Computed values

Calculations on the elementary step MoCl₄* → MoCl₃* + Cl* on CH₃-covered Mo(321) with 7.2 preadsorbed CH₃ per nm² (1.11 nm² cell) with harmonic transition-state theory on optB88-vdW//rev-vdW-DF2 (remark: the same calculation in rev-vdW-DF2 missed its lab check on clean surfaces' barriers; the layer rearranges into a higher form than its reference, and a lower one may exist; an adsorbed state may be short-lived; the saddle has no imaginary mode on a rigid slab; the search may have missed a lower arrangement of the layer; may be too fast, as any rise to the separated fragments isn't counted) yield a decadic logarithm of the forward rate coefficient in s⁻¹ at 200 °C of 9.4, a decadic logarithm of the forward rate coefficient in s⁻¹ at 300 °C of 10.1 and a decadic logarithm of the forward rate coefficient in s⁻¹ at 400 °C of 10.5.

Calculations on ZnO (P63mc) (wurtzite structure, under a constant hydrostatic pressure of 4 GPa, in tension along [2-1-10], other stresses relaxed, stress and strain counted from the hydrostatic state) with RPBE (remark: not checked against measurements) yield an ideal strength in tension (first peak of the true stress vs. strain curve) of 14.9 GPa and an engineering strain corresponding to the ideal tensile strength of 18.8 %.

With r2SCAN, we obtain for the Al_B defect in hexagonal BN (net spin 1 μB at charge -1 and 0 μB at charge -2) (remark: one charge is never the lowest (negative U); such barriers missed their lab check, and real ones can be far lower) an electron capture barrier E_b (classical, CCD, initial charge state q = -1) of 0.18 eV and an electron capture barrier from Marcus theory (initial charge state -1) of 0.17 eV.

With r2SCAN+rVV10, we obtain for initially clean, unterminated 4H-SiC(112̄0) after adsorbing 7.5 nm⁻² of H (1.07 nm² cell) a Q_Bader (mean, before modification) of surface Si that ends up bonded to 1 added H of 2.76 e, an average Bader charge on surface Si atoms with 1 added H, after surface modification of 2.89 e, a starting mean length of the surviving Si–C back bonds at surface Si to which 1 added H will be bonded of 1.794 Å and a mean Si–C back-bond length after modification, intact back bonds of surface Si bonded to 1 added H of 1.873 Å.

Calculations on an O atom (bonded to 2 Ga and 2 Zn; 3.35 Å from the defect) at interstitial H (charge -1; as H on metal; nearest metals Ga at 1.6 Å, Zn at 1.8 Å, Ga at 3.0 Å, Ga at 3.1 Å and Ga at 3.2 Å) in amorphous Ga-Zn oxide (Ga:Zn = 2:1) with r2SCAN (remark: such values missed their lab check; a learned potential made the glass; usually not the lowest form at this charge; includes a lasting rearrangement of the glass) yield a C_Q (e²qQ/h) of ¹⁷O of -2.85 MHz and an EFG asymmetry parameter η of 0.80.

With RPBE//rev-vdW-DF2, we obtain for the reaction HfCp(NH)Cl* → HfCpNCl* + H* on Hf/N-terminated HfN(100) (remark: the barrier may be too low, as DFT didn't follow the whole path) a reaction barrier measured from the adsorbed reactant of 1.54 eV.

With r2SCAN, we obtain for Be (P6₃/mmc, no. 194) (in tension along [0001], other stresses relaxed) a volume change at 15% tensile strain of 12.2 %, a volume change at 17.5% tensile strain of 13.9 %, a volume change at 20% tensile strain of 15.6 %, a volume change at 22.5% tensile strain of 17.4 % and a volume change at 25% tensile strain of 19.2 %.

With PBEsol, we obtain for the band of the O-H stretch of weakly hydrogen-bonded OH bonded to two Al (the higher in wavenumber of 2 such; one mode per cell) at the reacting site before the step O-SiMe3* + AlMe3 → O-AlMe2* + SiMe4 (earlier: SiMe3(NMe2) binds at O-H and loses NMe2 as HNMe2) on hydroxylated (0001) surface of α-Al₂O₃ at a bridging OH coverage of 15.3 nm⁻² (1.4 nm² cell) an average length of the stretching bonds of 0.967 Å.

Calculations on the reaction O-ZnMe* + O3 → O-Zn(OOOMe)* (oxidant's insertion; following O-H* + ZnMe2 → O-ZnMe* + CH4; the grafted Zn is bonded to one O of the surface) on α-cristobalite SiO2(101) with 4.9 single silanols per nm² (1.63 nm² cell) with r2SCAN+rVV10 (remark: its electronic state is in doubt; the surface has already gained unpaired spins) yield a ZPE contribution to the surface reaction barrier E_a, referenced to the adsorbed reactant of 0.01 eV and a zero-point vibrational energy (ZPVE) correction to the adsorption energy of the reactant before it reacts of -0.01 eV.

With r2SCAN on r2SCAN+rVV10 geometries, we obtain for a surface O atom (bonded to Zr, and to Si of the adsorbate; accepting an H bond from O; 0.3 Å below the adsorbate-free surface's top heavy atom) beside the adsorbed product of the step O-H* + SiH3(NiPr2) → O-SiH3* + HNiPr2 on hydroxylated m-ZrO₂(1̄11) with 2.3 terminal OH, 2.3 bridging OH and 2.3 H₂O per nm² (coverage 0.75 per nm²) (remark: the product may have lower forms) a net Bader charge of the oxygen atom in the ground state of -1.51 e and a Bader charge on core-ionised O, counting the hole's positive charge of -0.88 e.

With r2SCAN+rVV10, we obtain for layered hexagonal phase of AlN containing gallium at 12.5% and gadolinium at 12.5% of the cation sites, constrained to stay flat (stress-free, one quasi-random Al36Ga6Gd6N48 cell) an average Bader charge of Al of 2.51 e, an average Bader charge of Gd of 1.86 e, an average Bader charge of Ga of 1.67 e and an average Bader charge of N of -2.32 e.

With rev-vdW-DF2, we obtain for the reaction Rh(EtCp)(chd)* → Rh(chd)* + (EtCp)* on Rh(211) precovered with 7.9 NH per nm² (1.78 nm² cell, chd: 1,3-cyclohexadiene) (remark: this method missed its lab check on clean surfaces' barriers; only an estimate, as no saddle converged) a reaction barrier measured from the adsorbed reactant of 1.54 eV and an E_TS relative to the gas-phase reactant of 0.51 eV.

Calculations on the ligand transfer F* + TiCl4 → Cl* + TiFCl3, which hands Cl to a top Sn atom (originally bonded to 6 F; already with 2 Cl in place of as many F) on SnF4(001) (1.65 nm² cell) with r2SCAN+rVV10 yield a transition-state Bader charge of the reacting F atom of -0.74 e, a transition-state Bader charge of the reacting Ti atom of 2.11 e and a transition-state Bader charge of the reacting Cl atom of -0.58 e.

Calculations on Al on Hf's site next to a vacancy of O in monoclinic HfO2 (P21/c) (on the O site with 3 Hf neighbours at a mean 2.08 Å, net spin 1 μB at charge 0 and 0 μB at charge -1, in a metastable form at charge -1) with HISS (remark: such values missed their lab check) yield a vertical optical ionization energy, electron to the conduction band, initial charge state -1 of 2.13 eV.

Calculations on a gallium vacancy near the interface of Al₂SiO₅ with the (0001) surface of GaN (4.1 Å into the GaN from interface 2, the N face, (000-1), of GaN against Al2SiO5, at a site bonded to 4 N, Fermi level at the VBM of GaN, against α-Ga) with HSE06 (remark: one site in one model; a nearby site is lower; a lower state of another sort isn't counted; a hybrid's energy for a metal is a doubtful reference; not checked against measurements) yield a formation energy (q = -3) of 13.53 eV.

Calculations on the band of the Si-H stretch of SiH bonded to three Si (4 modes per cell) beside the reacting site before the step BCl3(g) → BCl2* + Cl* (at two bonded surface atoms (bare Si and bare Si)) on H/Si(110) (H-capped everywhere but the reacting site) (1.3 nm² cell) with rev-vdW-DF2 (remark: not checked against measurements) yield an infrared intensity I_⊥ (per cell, field perpendicular to the surface plane) of 37 km/mol.

Calculations on a single In adatom on monolayer 1T-SnS2 with transition-state theory on PBEsol with r2SCAN+rVV10's prefactor (remark: the same calculation in r2SCAN+rVV10 missed its lab check on barriers) yield a jump rate per path along the easiest diffusion direction at 25 °C of 3.7e+09 s⁻¹, a jump rate per path along the easiest diffusion direction at 100 °C of 1.2e+10 s⁻¹ and a jump rate per path along the easiest diffusion direction at 250 °C of 4.4e+10 s⁻¹.

With HSE06 ΔSCF on r2SCAN geometries, we obtain for a metal with a share of the trapped electrons at an O vacancy (charge 0) in amorphous Ga-Zn-O with Ga:Zn = 1:5 (remark: not checked against measurements; a learned potential made the glass; some sites include a lasting rearrangement of the glass) a mean shift in Zn 2p core-electron binding energy (ΔCEBE) across 34 sites where the atom is zinc, measured from that element's average in the defect-free film of 0.04 eV, a lower end of the range of Zn 2p binding-energy shifts ΔE_b at 34 Zn sites (zero at the Zn mean of the film without defects) of -0.73 eV, a Zn 2p core-level binding energy shift relative to the Zn average in the defect-free film (maximum over 34 sites where the atom is Zn) of 0.78 eV, a 1σ spread of the Zn 2p core-level binding-energy shift over 34 sites where that atom is Zn of 0.42 eV, an average Zn 2p chemical shift for zinc bonded to 2 O (6 sites, relative to the mean zinc binding energy in the defect-free film) of 0.54 eV and an average Zn 2p chemical shift for zinc bonded to 3 O (28 sites, relative to the mean zinc binding energy in the defect-free film) of -0.07 eV.

Calculations on interstitial H in amorphous In-W oxide (In:W = 5:1) (165-atom sample no. 6) with r2SCAN + transition-state theory (remark: a learned potential made the glass; the activation energy is too high, to judge by measurements on In-Ga-Zn oxides) yield a base-10 logarithm of the defect diffusivity in cm²/s at 100 °C in the +1 charge state of -17.5, a base-10 logarithm of the defect diffusivity in cm²/s at 200 °C in the +1 charge state of -13.9, a base-10 logarithm of the defect diffusivity in cm²/s at 300 °C in the +1 charge state of -11.6 and a base-10 logarithm of the defect diffusivity in cm²/s at 400 °C in the +1 charge state of -9.9.

With optB88-vdW on rev-vdW-DF2 geometries, we obtain for an ordered monolayer of the phosphonic acid C11H23O3P (R-PO(OH)2 → RPO3H* + ½ H2, R = undec-10-enyl) on adsorbate-free Ta(110) surface (5.21 molecules per nm², 2 per cell) (remark: not checked against measurements) an energy change per molecule on reaction of the gas with the uncoated surface (negative if energy is released) of -4.15 eV.

With RPBE//rev-vdW-DF2, we obtain for the Si₂Cl₆* → SiCl₂SiCl₃* + Cl* step on CoSi₂(111) with Si termination and 8.1 Cl per nm² preadsorbed (1.12 nm² cell) (remark: the surface itself rearranges; the saddle has no imaginary mode on a rigid slab; the layer rearranges into a higher form than its reference, and a lower one may exist; the saddle is mainly another motion than the bond's breaking; the reactant is unbound in this method, so this means little) a reaction barrier measured from the adsorbed reactant of 5.48 eV.

Calculations on a monolayer of MgCl₂ stacked on an identically oriented ZrS₂ monolayer in the AbC AbC arrangement (sites lettered from the bottom, anions in capitals, strained to a common lattice) with rev-vdW-DF2 with spin-orbit coupling (remark: not checked against measurements) yield a VBM at Γ relative to the vacuum level above of -6.436 eV, a layer 1 character of the valence-band maximum (bottom layer = 1) of 100 %, a layer 2 character of the valence-band maximum (bottom layer = 1) of 0.00 %, an energy of the conduction band bottom at M with the top-side vacuum level set to zero of -5.397 eV, a layer 1 character of the conduction-band minimum (bottom layer = 1) of 100 % and a layer 2 character of the conduction-band minimum (bottom layer = 1) of 0.00 %.

With PBEsol on rescaled r2SCAN geometries, we obtain for interstitial F in VSi2 (P6222) (under 1 bar of F2, if no compound forms) (remark: not checked against measurements) a common logarithm of the equilibrium F-to-host atom ratio in solid solution at 100 °C of -24.9, a common logarithm of the equilibrium F-to-host atom ratio in solid solution at 400 °C of -15.7 and a common logarithm of the equilibrium F-to-host atom ratio in solid solution at 800 °C of -11.5.

With r2SCAN, we obtain for a Zn atom (with a share of the trapped electrons; neighbours O at 1.96, 2.00 and 2.17 Å; nearest metal Zn at 2.57 Å; 1.63 Å from the defect) at an O vacancy (charge 0; the missing O was bonded to 4 Zn; nearest metals Zn at 1.6 Å, Zn at 1.8 Å, Zn at 1.9 Å, Zn at 2.6 Å and Ga at 3.5 Å) in amorphous In-Ga-Zn-O (In:Ga:Zn = 1:3:6) (remark: a learned potential made the glass) a gain ΔN_s in sphere-integrated s-state occupation, referenced to the same atom in the defect-free system of 0.07.

With r2SCAN, we obtain for NZr (Fm3̄m, no. 225) (under a constant hydrostatic tension of 2 GPa, in tension along [100], other stresses relaxed, stress and strain counted from the hydrostatic state) a ΔH at tensile strain ε = 1% of 1.7 meV per atom, a ΔH at tensile strain ε = 2.5% of 10.3 meV per atom, a ΔH at tensile strain ε = 5% of 37.6 meV per atom and a ΔH at tensile strain ε = 7.5% of 77.1 meV per atom.

With harmonic transition-state theory on RPBE//rev-vdW-DF2, we obtain for N₂H₄* + Br* → NH₂NH* + HBr* on the Mo/N-terminated β-Mo₂N(001) surface (remark: no saddle, and the path may rise further) a lg(k_rev/s⁻¹) at 300 °C, site-normalised, unit coverages of 12.3.

With r2SCAN+rVV10//rev-vdW-DF2, we obtain for OOH adsorbed on Ru(0001) with a precoverage of 5.9 CH₃ nm⁻² (1.02 nm² cell) (remark: the same calculation in rev-vdW-DF2 missed its lab check on clean surfaces; an adsorbed state may be short-lived; a bond is so stretched that an adsorbate may be little more than its pieces; includes a transfer of charge that depends on the cell, and is probably overstated) an adsorption energy relative to that on the clean surface (positive = destabilized) of 0.42 eV.

Calculations on an O atom (neighbours Zn at 1.98 Å (which has 4 O), Ga at 2.01 Å (5 O), In at 2.14 Å (5 O), In at 2.37 Å (4 O); 2.31 Å from the defect) at an O vacancy with one H 4.0 Å away (charge -1; as H on metal; the missing O was bonded to 2 In and 2 Zn; the metals nearest to the vacant site are In at 1.3 Å, In at 1.7 Å, In at 2.8 Å, Zn at 3.8 Å and Ga at 3.8 Å) in amorphous In-Ga-Zn oxide (In:Ga:Zn = 3:1:2) with HSE06 on r2SCAN geometries (remark: such values missed their lab check; a learned potential made the glass; metals trap two of the electrons, and in HSE06 such forms are almost never as stable as charge +1) yield a C_Q (e²qQ/h) of ¹⁷O of -2.12 MHz and an EFG asymmetry parameter η of 0.36.

Calculations on H substituting for one Si atom at a depth of 0.4 Å in Si-terminated ZrSi₂(021) (axes c < a < b, H sits at the side of the vacancy, whose formation is included) with RPBE on rescaled rev-vdW-DF2 geometries (remark: the same calculation in rev-vdW-DF2 missed its lab check on pure metals) yield an E_sub(H_Si), references ½ H₂ gas and solid Si of 0.66 eV and an energy change on moving the impurity to this site from an equivalent site 5.3 Å below the surface of -1.50 eV.

With r2SCAN on r2SCAN+rVV10 geometries, we obtain for a C atom (bonded to 3 H and C; one of 6 alike) of intact adsorbed 2,2,6,6-tetramethyl-3,5-heptanedione (enol) on bare Cu(111) slab (coverage 0.67 per nm²) a net Bader charge of the carbon atom in the ground state of -0.07 e, a Bader charge on core-ionised C, counting the hole's positive charge of -1.11 e, a change in adsorbate Bader electron population from the ground state to the core-hole state (overestimates electron transfer) of 0.34 and a range of initial-state C 1s core-level shifts among like atoms (max − min) of 0.42 eV.

With r2SCAN on HSE06 geometries, we obtain for the Sb_Hf defect in zircon-type HfO₄Si (charge 0, spin 1/2, about D2d symmetry, nucleus: Hf with 8 O at 2.11 to 2.26 Å, 6.59 Å from the atom with the most spin, mean of 4 alike) (remark: this charge is never the stable one; the isotropic part lacks core polarization) an A_iso(¹⁷⁷Hf) of 3.56 MHz and a ¹⁷⁷Hf anisotropic hyperfine parameter b (A∥ = a + 2b) of 0.24 MHz.

With r2SCAN+rVV10, we obtain for Sb₂Te₃ (R3̄m, no. 166) (tetradymite structure, in tension along [10-10], other stresses relaxed) (remark: on a k-mesh that may miss the band edges; past the first instability in r2SCAN+rVV10) a computed bandgap under a tensile strain of 20% of 0.00 eV, a computed bandgap under a tensile strain of 22.5% of 0.00 eV, a computed bandgap under a tensile strain of 23.5% of 0.00 eV, a computed bandgap under a tensile strain of 25% of 0.00 eV and a computed bandgap under a tensile strain of 27.5% of 0.00 eV.